Simulation summary

MACE-MPA-0 (machine-learned potential) gives NaLaSn2O6 [P4/mmm] a polycrystalline shear modulus in the Voigt-Reuss-Hill approximation of 75.06 GPa, a Hill-averaged Young's modulus of 193.6 GPa, an elastic stiffness constant C11 of 280.2 GPa, an elastic stiffness constant C12 of 75.96 GPa, an elastic stiffness constant C13 of 99.43 GPa and an elastic stiffness constant C33 of 270.2 GPa.
DFT (PBE) predicts that WRuIr2O8 [Cmmm] has a Debye temperature from elastic constants of 450.8 K.
DFT (PBEsol) gives Ti3Co2NiSi3 [Amm2] (+3% uniaxial strain along [100]) an atomic volume of 13 A^3/atom.
GLLB-SC predicts that a 2D slab of In2GaSb3Te9 has a harmonic average of the effective mass of holes over crystal directions of 0.287 m_e.